DFT results

When LaZnTl (space group P63/mmc) is calculated with r2SCAN, the mass per unit volume is 8.62 g/cm^3, the formation energy with respect to competing phases is 45 meV atom⁻¹, the E_coh is 2.95 eV per atom and the density of states at the Fermi level is 0.42 per eV per atom.
When Pr24Mg7Pd (space group P4/mmm) (no spin) is calculated with r2SCAN, the mass per unit volume is 5.93 g/cm^3 and the density of states at the Fermi level is 1.155 per eV per atom.
We ran r²SCAN0 on Y8Sc7MoO24 (space group P-1) and found that its mass per unit volume is 5.17 g/cm^3 and its formation energy with respect to competing phases is 17 meV atom⁻¹.
When NaCo2Ga3 (space group Cmcm) is calculated with r2SCAN, the mass per unit volume is 5.86 g/cm^3, the formation energy with respect to competing phases is 33 meV atom⁻¹, the E_coh is 3.33 eV per atom and the density of states at the Fermi level is 0.07 per eV per atom.
When NbPt2Zn (space group P4/mmm) is calculated with r2SCAN, the mass per unit volume is 15.02 g/cm^3, the formation energy with respect to competing phases is -26 meV atom⁻¹, the E_coh is 5.52 eV per atom and the density of states at the Fermi level is 0.32 per eV per atom.
When NiRh2S4 (space group Fd-3m) is calculated with r2SCAN, the mass per unit volume is 5.73 g/cm^3, the formation energy with respect to competing phases is -2 meV atom⁻¹, the E_coh is 4.48 eV per atom and the density of states at the Fermi level is 0.49 per eV per atom.
We ran r2SCAN on NiIr2 (space group Immm) and found that its mass per unit volume is 18.82 g/cm^3, its formation energy with respect to competing phases is 7 meV atom⁻¹, its E_coh is 6.28 eV per atom and its density of states at the Fermi level is 1.02 per eV per atom.
We ran r2SCAN on 1:2 ordered perovskite Ba3ZnTa2O9 and found that its mass per unit volume is 7.92 g/cm^3, its formation energy with respect to competing phases is -45 meV atom⁻¹ and its E_coh is 6.38 eV per atom. In experiments on it, the density is 7.944 g/cm³ (perovskite, theoretical density from lattice constants).
We ran r²SCANh on La8InAl7O24 (space group Pm-3m) and found that its mass per unit volume is 6.68 g/cm^3 and its formation energy with respect to competing phases is 47 meV atom⁻¹.
We ran r2SCAN on ScInSn (space group I41/amd) and found that its mass per unit volume is 6.71 g/cm^3, its formation energy with respect to competing phases is 16 meV atom⁻¹, its E_coh is 3.68 eV per atom and its density of states at the Fermi level is 0.40 per eV per atom.
When MgCr2O4 (space group Fd-3m) is calculated with r²SCAN+U+rVV10, the mass per unit volume is 4.43 g/cm^3 and the formation energy with respect to competing phases is -44 meV atom⁻¹. When it is measured, the density is 4.4 g/cm³ (spinel).
We ran r2SCAN on CoPd2 (space group Immm) and found that its mass per unit volume is 10.85 g/cm^3, its formation energy with respect to competing phases is 32 meV atom⁻¹, its E_coh is 4.30 eV per atom and its density of states at the Fermi level is 0.61 per eV per atom.
We ran r²SCAN+rVV10 on AgIn5Se8 (space group P-42m) and found that its mass per unit volume is 5.52 g/cm^3, its formation energy with respect to competing phases is 6 meV atom⁻¹ and its E_coh is 3.34 eV per atom.
When ZrOsSi (space group P-62m) is calculated with r2SCAN, the mass per unit volume is 10.76 g/cm^3, the E_coh is 7.06 eV per atom and the density of states at the Fermi level is 0.444 per eV per atom.
We ran r2SCAN on Mg3ZnO4 (space group Pm-3m) and found that its mass per unit volume is 4.48 g/cm^3, its formation energy with respect to competing phases is 23 meV atom⁻¹ and its E_coh is 4.86 eV per atom.
When Hf3Sb (space group I-4) is calculated with r²SCAN+rVV10, the mass per unit volume is 12.42 g/cm^3, the formation energy with respect to competing phases is -47 meV atom⁻¹, the E_coh is 6.17 eV per atom and the density of states at the Fermi level is 0.54 per eV per atom. Experimentally, it has a density of 12.37 g/cm³ (Fe3P type, X-ray density, X-ray powder diffraction).